Computed values

Formula  Case  Functional  Remark  Isotropic hf interaction constant a of ⁶⁹Ga [MHz]  Axial hyperfine coupling constant b of ⁶⁹Ga (with A∥ = a + 2b) [MHz]
wurtzite GaN  defect pair of P incorporated on the N sublattice and interstitial H, charge 0, spin 1/2, about Cs symmetry, nucleus: Ga with 3 N at 1.93 Å and 1 P at 2.22 Å, 2.51 Å from the atom with the most spin, mean of 2 alike  r2SCAN on HSE06 geometries  this charge is never the stable one; the isotropic part lacks core polarization; in a test radical the isotropic part was over 25% off the all-electron value  112  7.53